First-principles data

Ti2V2Si3Pd [#6]; r²SCAN; lattice constant a 5.127 Å; lattice constant b 3.600 Å; lattice constant c 6.328 Å; density 5.531 g/cm³; mean distance to the nearest neighbour 2.459 Å; β of the conventional cell 93.53 °
Pt2GeSi [#123], under 2 GPa pressure; GGA-PBE; lattice constant a 2.999 Å; density 13.06 g/cm³; mean distance to the nearest neighbour 2.655 Å; shortest distance from Pt to its first shell of neighbours 2.561 Å; change in volume -1.547 %
TiTa2V5C4 [P3m1]; GGA-PBEsol; lattice constant a 2.951 Å; lattice constant c 18.54 Å; density 8.463 g/cm³; mean distance to the nearest neighbour 2.052 Å; shortest distance from Ti to its first shell of neighbours 2.107 Å; longest distance from Ti to its first shell of neighbours 2.107 Å
In2Al5As5Sb2 [#160]; GGA-PBE; lattice constant a 4.247 Å; lattice constant c 72.72 Å; density 4.310 g/cm³; mean distance to the nearest neighbour 2.526 Å; shortest distance from Sb to its first shell of neighbours 2.640 Å; longest distance from Sb to its first shell of neighbours 2.847 Å
Ta2V3Si [#194]; GGA-PBEsol; lattice constant a 4.887 Å; lattice constant c 8.331 Å; density 10.46 g/cm³; mean distance to the nearest neighbour 2.571 Å
W4S3Se5 [#8], +3% strain applied along the [010] axis; PBE+D3(BJ); lattice constant a 25.59 Å; lattice constant b 3.327 Å; lattice constant c 5.556 Å; density 8.807 g/cm³; mean distance to the nearest neighbour 2.456 Å; shortest distance from Se to its first shell of neighbours 2.518 Å
InGa3As4 [Amm2], +1.5% biaxial strain in the (001) plane; r²SCAN; lattice constant a 4.148 Å; lattice constant b 8.300 Å; lattice constant c 11.41 Å; density 5.273 g/cm³; mean distance to the nearest neighbour 2.489 Å; shortest distance from As to its first shell of neighbours 2.452 Å
TaWMo2Se8 [P-6m2], -1.6% biaxial strain in the (0001) plane; PBE+D3(BJ); lattice constant a 3.264 Å; lattice constant c 25.54 Å; density 8.374 g/cm³; mean distance to the nearest neighbour 2.537 Å; shortest distance from Mo to its first shell of neighbours 2.524 Å; longest distance from Mo to its first shell of neighbours 2.525 Å
HfZr3O8 [#25], under biaxial strain of +1.6% in the (100) plane; r²SCAN; lattice constant a 3.550 Å; lattice constant b 7.298 Å; lattice constant c 5.295 Å; density 7.022 g/cm³; mean distance to the nearest neighbour 2.061 Å; shortest distance from Hf to its first shell of neighbours 2.043 Å
PtNiCu2Al4 [Pmmm], -1% biaxial strain in the (001) plane; GGA-PBE; lattice constant a 2.974 Å; lattice constant b 5.867 Å; lattice constant c 6.103 Å; density 7.623 g/cm³; mean distance to the nearest neighbour 2.562 Å; shortest distance from Al to its first shell of neighbours 2.537 Å
ZnSnO3 [#155], under 2.5 GPa pressure; GGA-PBEsol; lattice constant a 5.256 Å; lattice constant c 14.13 Å; density 6.837 g/cm³; mean distance to the nearest neighbour 2.024 Å; shortest distance from O to its first shell of neighbours 2.014 Å; longest distance from O to its first shell of neighbours 2.256 Å
Ge3Si7 [#8], -2.4% strain applied along the [010] axis; GGA-PBE; lattice constant a 20.45 Å; lattice constant b 3.838 Å; lattice constant c 5.596 Å; density 3.259 g/cm³; mean distance to the nearest neighbour 2.378 Å; shortest distance from Ge to its first shell of neighbours 2.403 Å